Calculated properties

When GaNi2Ti (space group P4/mmm, tetragonal) (+0.8% biaxial strain in the (001) plane) is calculated with PET-OMat-S (machine-learned potential), the strain energy per atom is 0.717 meV atom⁻¹ and the direction-averaged in-plane stress σip (positive for tension) is 1.104 GPa. When C5FeO5 (space group C2/c, monoclinic) (at 4 GPa) is calculated with r2SCAN+D3(BJ) (remark: doubtful), the harmonic mean of the directional hole effective masses is 5.239 m₀. When MnSrP (space group P4/nmm, tetragonal) is calculated with DFT-PBEsol, the V/N is 21.5 Å³/atom. When Ni5Au3 (space group I-4m2, tetragonal) (spins ferromagnetic) is calculated with BLYP (remark: doubtful: it includes the strain energy of another functional's geometry), the heat of formation is 0.16 eV per atom. When GaNi5P (space group P4/mmm, tetragonal) (+1% biaxial strain in the (100) plane) is calculated with PET-OMAD-S (machine-learned potential), the strain energy per atom is 1.846 meV atom⁻¹ and the direction-averaged in-plane stress σip (positive for tension) is 2.594 GPa. When BiAg3Se4 (space group I-42m, tetragonal) is calculated with DFT-PBEsol, the V/N is 27.3 Å³/atom. We ran DFT (r2SCAN) on In5N2Sb3 (space group Imm2, orthorhombic) and found that its length of lattice vector a is 3.418 angstrom, its b is 24.51 angstrom, its lattice parameter c is 5.633 angstrom, its D_calc is 6.809 g/cm³, its nearest-neighbor distance averaged over all atoms is 2.486 angstrom and its shortest In nearest-neighbour distance is 2.131 angstrom. When YBi2S4Cl (space group C2/m, monoclinic) (on the lattice of Bi2InS4Cl) is calculated with DFT-PBEsol, the effective mass of electrons is 0.24 m₀. When Ca2NiAu3Ga4 (space group P-4m2) is calculated with hybrid DFT (HSE06) (remark: doubtful: it includes the strain energy of another functional's geometry), the heat of formation is -0.52 eV per atom. We ran DFT (r2SCAN) on Mo5V (space group Cmmm, orthorhombic) and found that its Debye temperature from elastic constants is 469.8 K. We ran PBEsol+SOC on U3Si2C2 (space group I4/mmm, tetragonal) and found that its N(E) within ~0.2 eV of EF is 1.908 states/eV per atom, its maximum local spin moment is 1.071 μB and its largest absolute orbital contribution to an atom's magnetic moment is 0.574 μB. When Ti3HfSe8 (space group C2/m, monoclinic) (at 2 GPa) is calculated with DFT (r2SCAN), the V/N is 22.0 Å³/atom. When NiIr2 (space group P-3m1, trigonal) (-0.75% biaxial strain in the (11-20) plane) is calculated with hybrid DFT (HSE06), the V/N is 12.9 Å³/atom. We ran DFT-PBEsol on cubic perovskite potassium manganese chloride and found that its calculated electronic band gap is 2.28 eV. We ran PBEsol+DMFT on ZnMnLa2As2S2 (space group P-4m2, tetragonal) and found that its calculated electronic band gap is 0.00 eV. When InRh2Fe (space group P4/mmm, tetragonal) (P4/mmm order with 33% unlike pairs) is calculated with DFT-PBEsol, the relative energy vs. Fm-3m ordering is -5.711 meV atom⁻¹. When vanadium monotelluride (space group Cmcm, orthorhombic) is calculated with DFT-PBEsol, the length of lattice vector a is 4.196 angstrom, the b is 7.202 angstrom, the lattice parameter c is 5.472 angstrom, the D_calc is 7.171 g/cm³ and the nearest-neighbor distance averaged over all atoms is 2.754 angstrom. When NiBa2P2 (space group I4/mmm, tetragonal) (at 3 GPa) is calculated with DFT (r2SCAN) (remark: doubtful: the average over energy may be far from the value at the Fermi level itself, and can even change the other way), the N(E) within ~0.2 eV of EF is 0.337 states/eV per atom. We ran PET-OMat-S (machine-learned potential) on GaInZn2MgO6 (space group Pm, monoclinic) (+1% biaxial strain in the (001) plane) and found that its V/N is 12.5 Å³/atom. We ran optPBE-vdW on AgAu6Ti (space group C2/m, monoclinic) and found that its calculated electronic band gap is 0.00 eV. We ran rSCAN on Mn2Ag2NiO6 (space group R-3, rhombohedral) (remark: not the ground state) and found that its maximum local spin moment is 2.886 μB. We ran BEEF-vdW on W2Ta (space group P63/mmc, hexagonal) and found that its N(E) within ~0.4 eV of EF is 0.823 states/eV per atom. We ran DFT (LDA) on MoNi2Ge2Si4 (space group C222, orthorhombic) (remark: doubtful: it includes the strain energy of another functional's geometry) and found that its heat of formation is -0.03 eV per atom. We ran DFT (r2SCAN) on HP-clinoenstatite magnesium metasilicate (+2% biaxial strain in the (100) plane) and found that its R(589 nm) is 6.032 %, its real part of the complex refractive index at 589 nm is 1.651, its Im(ñ) at 589 nm is 0.000, its real part of the complex refractive index at 193 nm is 1.880 and its Im(ñ) at 193 nm is 0.059. Measurements on unstrained MgSiO3 (clinoenstatite) find a refractive index of 1.66 (at 589 nm, single value). When Au3In2 (space group Fddd) is calculated with rSCAN, the N(E) within ~0.2 eV of EF is 0.289 states/eV per atom. We ran SevenNet-0 (machine-learned potential) on CrHf3N4 (space group R-3m, rhombohedral) and found that its V/N is 10.9 Å³/atom. We ran WC on HgPdF6 (space group R-3, rhombohedral) (remark: doubtful) and found that its harmonic mean of the directional hole effective masses is 2.762 m₀. We ran PET-OMat-S (machine-learned potential) on Pd2Fe3Mn2 (space group I4mm, tetragonal) and found that its heat of formation is 0.00 eV per atom. When SnY2Te4 (space group P-1, triclinic) (P-1 order) is calculated with PET-OMAD-S (machine-learned potential), the Voigt–Reuss–Hill shear modulus is 16.65 GPa, the polycrystalline Young's modulus (Hill) is 42.68 GPa, the frequency of the highest optical mode at Γ in the computed cell is 175.1 cm^-1, the relative energy vs. C2/m ordering is -1.747 meV atom⁻¹, the Hill-averaged Poisson ratio is 0.282 and the polycrystalline longitudinal elastic wave velocity vl is 3.087 km s⁻¹. We ran B3LYP on SnPbCd2Br4I4 (space group P-1) (+0.75% biaxial strain in the (100) plane) and found that its calculated minimum direct energy gap is 3.587 eV. We ran DFT-PBEsol on Cd3Ni2Zr (space group P6/mmm, hexagonal) and found that its calculated electronic band gap is 0.00 eV. We ran PET-OMat-S (machine-learned potential) on SbTe2 (space group C2/m) and found that its V/N is 33.8 Å³/atom.